Task: estimate the ωB97M-V//r²SCAN+rVV10 result for a full inhibitor layer of hexafluoroacetylacetone (enol) (bound by Hhfac + OH* → C5HO2F6* + H2O) on a-HfO2 with an OH site density of 6.7 sites/nm² (surface cell area 1.19 nm², 2.5 molecules nm⁻²) (remark: r2SCAN+rVV10 missed its lab check on layers' densities and losses; one patch of a glass that a learned potential made).
Answer: average ΔE of reaction per molecule -0.95 eV and adsorption reaction energy of the weakest-bound molecule in the layer (negative = exothermic) -0.92 eV

Q: What does unimolecular rate theory on PBE0-D3(BJ) give for gaseous Pt(acac)2 (10 Pa in 100 Pa of N2, acac: acetylacetonate) (remark: the same calculation in ωB97M-V missed its lab check on main-group rates)?
A: The common logarithm of the upper bound to the total one-step unimolecular thermal decomposition rate in s⁻¹ at 100 °C is -21.2, the common logarithm of the upper bound to the total one-step unimolecular thermal decomposition rate in s⁻¹ at 200 °C is -12.0, the common logarithm of the upper bound to the total one-step unimolecular thermal decomposition rate in s⁻¹ at 300 °C is -6.0, the common logarithm of the upper bound to the total one-step unimolecular thermal decomposition rate in s⁻¹ at 400 °C is -1.7 and the temperature at which the upper bound on the total single-step unimolecular decomposition rate constant reaches 0.01 s⁻¹ is 395 °C.

Q: What does harmonic transition-state theory on optB88-vdW//rev-vdW-DF2 give for SiClOH* → SiOH* + Cl* on Ru/Si-terminated RuSi(110) with the CsCl structure (remark: the same calculation in rev-vdW-DF2 missed its lab check on barriers)?
A: The lg(k_fwd/s⁻¹) at 200 °C is 6.3, the lg(k_fwd/s⁻¹) at 300 °C is 7.4, the lg(k_fwd/s⁻¹) at 400 °C is 8.2 and the log₁₀(k_−1/s⁻¹), reverse step, per site with θ = 1 for each reacting adsorbate, T = 300 °C is 11.4.

Task: estimate the CCSD(T)//PBE0-D3(BJ) result for the gas-phase reaction [WO2Cl2]2 → 2 WO2Cl2 (remark: not checked against measurements).
Answer: dissociation enthalpy at 298 K 48.0 kJ/mol

Task: estimate the B2GP-PLYP-D3(BJ)//ωB97X-D3(BJ) result for the gas-phase dissociative electron attachment e⁻ + GeMe2F2 → GeMeF2⁻ + CH3 (remark: not checked against measurements).
Answer: 0 K thermochemical limit for the reaction 1.03 eV

Q: What does LAK on r²SCAN geometries give for an In atom (bonded to 5 O; 3.13 Å from the defect) at an O vacancy holding two H (charge +2; as one H on metal and a hydroxyl; the missing O was bonded to 3 In and 1 Zn; nearest metals Zn at 1.9 Å, In at 2.2 Å, In at 2.2 Å, In at 2.7 Å and Zn at 3.3 Å) in amorphous In-Zn oxide (In:Zn = 1:1) (remark: such values missed their lab check, which had only other elements; a learned potential made the glass; the structure isn't a minimum in HSE06)?
A: The C_Q (e²qQ/h) of ¹¹⁵In is -303 MHz.

Q: What does RPBE//rev-vdW-DF2 give for an adlayer of NH on Co/Si-terminated CoSi(100) (1.17 nm² cell) (remark: not checked against measurements; the surface itself rearranges; at best metastable in rev-vdW-DF2)?
A: The adlayer formation energy per adsorbate at 15.4/nm², with gaseous NH3 and H2 as reference states is 1.05 eV, the adlayer formation energy per adsorbate at 16.2/nm², with gaseous NH3 and H2 as reference states is 1.09 eV and the adlayer formation energy per adsorbate at 17.1/nm², with gaseous NH3 and H2 as reference states is 1.15 eV.

Q: What does DFT-LDA give for Sc-substituted polar orthorhombic Hf0.25Zr0.75O2 with Sc on 6.25% of cation sites and 1.56% of the O sites vacant to compensate it (zero stress, single Zr23Hf7Sc2O63 SQS, single domain, axis 1 ∥ long axis, axis 3 ∥ P (fluorite reference)) (remark: not checked against measurements)?
A: The C44 is 82 GPa, the C55 is 87 GPa and the C66 is 121 GPa.

Task: estimate the ωB97M-V//ωB97X-D3(BJ) result for cleavage of the TaCl–Cl bond in gas-phase TaCl2 (remark: not checked against measurements; includes a large, rough spin-orbit shift; a ground state's spin is unsure).
Answer: bond cleavage energy at 0 K 4.92 eV

Task: estimate the r²SCAN+rVV10//rev-vdW-DF2 result for the reaction SiCl4* → SiCl3* + Cl* on Co/Si-terminated CoSi2(110) (remark: not checked against measurements).
Answer: energy of reaction with all species adsorbed separately -1.09 eV

Q: What does r²SCAN+rVV10 give for the reaction Si-O + H2 → Si-H + H-O of one molecule with one Si-O bond in low-k organosilicate glass (SiCOH) with a 1:3 CH3:Si ratio (Si30C10O55H30 supercell) (product of attack on a representative 1.6 Å Si–O bond, attacked Si initially coordinated by 4 O, leaving O by 2 Si at 164° to that bond) (remark: the glass is a bond-switching model)?
A: The Si–O distance for the scissile bond (attacked to departing atom) is 3.11 angstrom, the d(Si–H) between the attacked atom and the attacking atom from the molecule is 1.45 angstrom, the distance of the transferred hydrogen from the incoming molecule's attacking hydrogen is 2.87 angstrom and the distance between the leaving O and the transferred H is 0.97 angstrom.

Task: estimate the r²SCAN+rVV10 result for the band of the O-H stretch of hydrogen-bonded OH bonded to Si (one mode per cell) at the reacting site before the step Hf-O-H* + SiH3(NiPr2) → Hf-O-SiH3* + HNiPr2 (earlier: HfCl4 binds at O-H and loses Cl as HCl, then H2O replaces the grafted group's Cl with OH, releasing HCl (three times)) on (101) surface of α-cristobalite SiO2 with 4.9 Q³ silanols/nm² (simulation cell of 1.6 nm²).
Answer: average length of the bonds undergoing the stretching vibration 0.982 angstrom, bond-projected interatomic force constant in Cartesian coordinates 39.9 eV/Å² and hydrogen-bonded H···O separation 1.77 angstrom

Q: What does HSE06 on r²SCAN geometries give for an O atom (bonded to 2 In and 2 Zn; 3.32 Å from the defect) at interstitial H (charge -1; as a hydroxyl; nearest metals Ga at 2.3 Å, Zn at 2.5 Å, In at 2.7 Å, In at 2.8 Å and Zn at 2.8 Å) in amorphous phase of In-Ga-Zn-O with 2:1:1 cation stoichiometry (remark: such values missed their lab check; a learned potential made the glass; it may ionize in a larger cell; metals trap two of the electrons, and in HSE06 such forms are almost never as stable as charge +1; includes a lasting rearrangement of the glass; the sign means little, as η is near 1)?
A: The ¹⁷O C_Q is -1.54 MHz.

Task: estimate the r2SCAN meta-GGA result for the nitrogen interstitial in β-gallium oxide [C2/m, No. 12] (spin state with total moment 2 μB for defect charge +1 and 1 μB for defect charge 0, metastable form of the defect at charge +1) (remark: from an extrapolated curve; such barriers missed their lab check, and real ones can be far lower).
Answer: ΔEb for electron capture, q = +1 (classical, from potential energy curves along the configuration coordinate) 0.02 eV

Task: estimate the HSE06 on r²SCAN geometries result for an O atom (neighbours Zn at 1.92 Å (which has 4 O), In at 2.06 Å (6 O), In at 2.16 Å (6 O); 2.36 Å from the defect) at interstitial H (charge 0; as H on metal; nearest metals Zn at 1.7 Å, Ga at 2.1 Å, Ga at 2.6 Å, In at 2.9 Å and In at 3.3 Å) in InGaZnO4 quenched into the amorphous state at 3 K ps⁻¹ (remark: a learned potential made the glass; the structure isn't a minimum in HSE06; this form is never the stable one in HSE06).
Answer: s-orbital spin population in the atom's PAW sphere 0.006 electrons and atomic p spin population (PAW sphere) 0.133 electrons

Task: estimate the PBEsol on r²SCAN+rVV10 geometries result for In in place of Ti at the head-to-tail 90° domain wall on (101) in tetragonal PbTiO3 (charge -1, defect at (0.5, 0.5, 0.5) of the non-polar parent's cell, one defect per 89 Å² of wall) (remark: not checked against measurements; the periodic cell distorts the wall's potential step; uncorrected for its images' field, which can attract the wall; a lower bound).
Answer: overall activation energy for the domain wall to cross the defect, easier direction 0.150 eV and overall barrier to wall passage through the defect, higher-barrier direction 0.150 eV

Task: estimate the r²SCAN+rVV10 result for XeF2 on fluorinated α-Al2O3(0001) with 15.3 bridging F/nm² (adsorbed as the whole molecule, 0.73 per square nanometre).
Answer: shortest nonbonded Xe···F distance between adsorbate Xe and surface F 3.24 angstrom and largest change in Xe-F bond length on adsorption 0.007 angstrom

Q: What does PBE0-D3(BJ)//ωB97X-D3(BJ) give for the gas-phase DEA pathway of MgCl(NH2) with MgCl⁻ as the ionic fragment and NH2 as the neutral fragment (remark: not checked against measurements)?
A: The 0 K thermochemical limit for the reaction is 1.83 eV.

Task: estimate the PBEsol ΔSCF on HSE06 geometries result for a Ga atom (bonded to 4 N at 1.89 to 2.32 Å and 1 H at 1.94 Å; bonded to the added H; 6.0 Å into the Al0.25Ga0.75N from the interface at the Ga face (0001) of GaN) at interstitial H (charge +1; 4.9 Å into the Al0.25Ga0.75N from the interface at the N face (000-1) of GaN) in a stack of coherent epitaxial film of Al0.25Ga0.75N on the (0001) surface of GaN (remark: atoms' shifts narrowly missed their lab check; one small model of the interface; the alloy is an ordered stand-in; includes this model's interface dipole).
Answer: Ga 2p core-level shift relative to the mean binding energy inside defect-free GaN 1.11 eV, initial-state term of the Ga 2p XPS chemical shift, measured from the mean peak position within the GaN layer of the defect-free model 1.22 eV and total Ga 2p BE shift minus its initial-state part (ref. mean line inside defect-free GaN) -0.11 eV

Q: What does ωB97M-V/C-PCM//B3LYP-D4 give for the aqueous cleavage of the B-O bond of B(OH)2-OSi(OH)3 (a cluster model of borosilicate glass) by NH2OH (by its O) (3 additional explicit water molecules, 1 M etchant, associative mechanism) (remark: this method missed its lab check)?
A: The overall free-energy barrier ΔG‡ (25 °C, largest climb from the reactants or any earlier minimum) is 61.1 kJ/mol and the log10 of the pseudo-first-order Eyring rate constant per bond in s⁻¹ at 25 °C and 1 mol/L etchant is 2.1.

Task: estimate the LAK on r²SCAN geometries result for a Zn atom (bonded to 3 O at 1.86 to 1.97 Å) in amorphous oxide of In and Zn in the atomic ratio 1:3 (sample 1, generated by quenching, no defect introduced) (remark: such values missed their lab check; a learned potential made the glass).
Answer: zinc-67 quadrupolar coupling C_Q 56.3 MHz

Q: What does scalar-relativistic CCSD(T) give for an isolated pair of neutral Cl and Nb atoms (lowest electronic state found, spin-unrestricted) (remark: unlike r2SCAN's)?
A: The net number of unpaired electrons at 0.35 Å is 2, the net number of unpaired electrons at 1.1 Å is 0.00, the net number of unpaired electrons at 1.4 Å is 2 and the net number of unpaired electrons at 1.5 Å is 2.

Task: estimate the HISS result for an O vacancy near the interface of SiO2 on the polar faces of GaN (2.5 Å into the amorphous SiO2 from interface 1, the Ga face, (0001), of GaN against SiO2, at a site bonded to 2 Si) (remark: one site in one model; a lower state of another sort isn't counted; the defect moves or rebonds away from this site; a charge may be bound only by the small cell; the same calculation in HSE06 missed its lab check).
Answer: energy of the +2/0 transition level relative to the valence-band edge of GaN 2.12 eV

Q: What does DD-PBE0 give for N_O in amorphous In-Ga oxide (In:Ga = 3:1) (O site initially coordinated by four In (2.13, 2.21, 2.31, 2.64 Å), Fermi level at the CBM, chemical potentials from ½N2 and ½O2) (remark: a learned potential made the glass; not checked against measurements, and a related check on crystals missed; a single hole may be bound too weakly; one site in one model)?
A: The formation energy of the defect in the 0 charge state is 4.61 eV.

Task: estimate the transition-state theory with Eckart tunneling on PBE0-D3(BJ)//ωB97X-D3(BJ) result for HCl oxidative addition at Ir(Me-amd)(CO)2 forming IrH(Me-amd)Cl(CO)2 in the gas phase (Me-amd: N,N'-dimethylacetamidinate) (remark: the same calculation in ωB97M-V missed its lab check on rates; may be far slower at low pressure).
Answer: decadic logarithm of the reaction rate constant in cm³ per molecule per second at 100 °C in the high-pressure limit -20.0, decadic logarithm of the reaction rate constant in cm³ per molecule per second at 200 °C in the high-pressure limit -18.7, decadic logarithm of the reaction rate constant in cm³ per molecule per second at 300 °C in the high-pressure limit -17.8 and decadic logarithm of the reaction rate constant in cm³ per molecule per second at 400 °C in the high-pressure limit -17.1

Q: What does GGA-PBEsol give for H interstitial in a metal–insulator–metal stack of amorphous Al2O3 with W(110) electrodes (interface #1, 1.1 Å from the electrode's outermost atomic layer, 8.8×10¹³/cm²) (remark: one site in one model; not checked against measurements)?
A: The E^f at EF of the metal electrode, vs. H2 molecules is -0.72 eV.

Task: estimate the scalar-relativistic Hartree-Fock result for an isolated pair of neutral Rb and I atoms (lowest electronic state found, relative to the separate atoms) (remark: not checked against measurements).
Answer: interaction potential at an internuclear distance of 1.3 Å 90.69 eV, interaction potential at an internuclear distance of 1.4 Å 65.18 eV, interaction potential at an internuclear distance of 1.5 Å 47.09 eV, interaction potential at an internuclear distance of 1.6 Å 34.52 eV, interaction potential at an internuclear distance of 1.8 Å 18.84 eV and interaction potential at an internuclear distance of 2 Å 9.519 eV

Q: What does r²SCAN+rVV10 give for single Ca atom on free-standing graphene with a C monovacancy whose 3 edge atoms are substituted by N (remark: this method missed its lab check)?
A: The E_sheet + E_free atom − E_sheet+atom at the most stable site is 5.23 eV, the transition-state energy relative to the isolated atom, for passage through the sheet is 0.11 eV, the energy relative to bulk Ca at its deepest site is -3.00 eV, the transition-state energy for passing through the sheet, relative to bulk Ca is 2.35 eV, the energy of the most strongly bound site measured from the adatom state on the pristine sheet is -4.04 eV and the relative energy of the pass-through transition state (zero: adatom on pristine sheet) is 1.30 eV.

Q: What does scalar-relativistic PBE0 give for a pair of neutral Au atoms in vacuum (most stable electronic state found, E = 0 for the dissociated atoms) (remark: not checked against measurements)?
A: The interaction potential at an internuclear distance of 1.6 Å is 24.91 eV, the interaction potential at an internuclear distance of 1.8 Å is 8.534 eV, the interaction potential at an internuclear distance of 2 Å is 1.544 eV, the interaction potential at an internuclear distance of 2.2 Å is -1.188 eV and the interaction potential at an internuclear distance of 2.4 Å is -2.026 eV.

Q: What does ωB97M-V//ωB97X-D3(BJ) give for the gas-phase dissociation AlF3(thf) → AlF2(thf) + F (thf: tetrahydrofuran) (remark: not checked against measurements)?
A: The bond cleavage energy at 0 K is 7.24 eV.

Task: estimate the transition-state theory on rev-vdW-DF2//r²SCAN+rVV10 result for the reaction [C5HF6O2]* + Ru(tmm)(CO)3 → [C5HF6O2]Ru(tmm)(CO)2* + CO (Ru(tmm)(CO)3 = tricarbonyl(trimethylenemethane)ruthenium) at a full inhibitor layer of hexafluoroacetylacetone (enol) (bound by Hhfac → C5HO2F6* + ½ H2; 2.8 per nm²), less one molecule per cell, on clean (100) surface of TiN (cell footprint 1.78 nm², gas pressure set to 10 Pa) (remark: not checked against measurements; a structure isn't fully relaxed; from a constrained structure, not a true saddle; its electronic state is in doubt; with estimated vibrations).
Answer: log10 of the first-order rate constant for reaction of the adsorbed species, in s⁻¹, at 250 °C -20.7

Task: estimate the r²SCAN + Landauer transport result for the asymmetric 27.8° grain boundary (2 -8 7)/(-10 4 1) (Σ13) in bcc W (remark: this method missed its lab check).
Answer: area-specific resistance 1.50 fΩ m², electron reflection coefficient R (mean), (2 -8 7) side incidence 54.6 %, electron reflection coefficient R (mean), (-10 4 1) side incidence 56.6 % and area-normalized Landauer conductance 0.3699 ×10¹⁵ S/m²